Computed values

Calculations on an O atom (bonded to 2 In and 1 Zn; 3.93 Å from the defect) at interstitial H (charge -1; as H on metal; nearest metals In at 1.9 Å, In at 2.1 Å, Ga at 3.1 Å, Zn at 3.3 Å and Zn at 3.5 Å) in a-InGaZnO₄ at a low density of 5.24 g/cm³ with r2SCAN meta-GGA (remark: not checked against measurements; a learned potential made the glass; usually not the lowest form at this charge; without the cell's charged background, about 0.2 eV higher per unit of positive charge; with the core hole its sign may differ) yield an initial-state O 1s core-level shift (CLS) from the mean O binding energy in the defect-free film of -0.50 eV and an initial-state O 1s core-level shift (CLS) from the same atom's binding energy in the pristine structure of -0.09 eV.

With r2SCAN meta-GGA, we obtain for an O atom (bonded to 3 Ga; 2.86 Å from the defect) at an O vacancy holding one H (charge -1; as H on metal; the missing O was bonded to 2 In and 2 Zn; nearest metals Zn at 2.0 Å, In at 2.3 Å, In at 2.4 Å, Ga at 2.5 Å and Zn at 2.6 Å) in amorphous In-Ga-Zn oxide (In:Ga:Zn = 3:1:1) (remark: not checked against measurements; a learned potential made the glass; it may ionize in a larger cell; metals trap two of the electrons, and in HSE06 such forms are almost never as stable as charge +1; without the cell's charged background, about 0.2 eV higher per unit of positive charge; with the core hole its sign may differ) an initial-state O 1s core-level shift (CLS) from the mean O binding energy in the defect-free film of 0.53 eV and an initial-state O 1s core-level shift (CLS) from the same atom's binding energy in the pristine structure of -0.20 eV.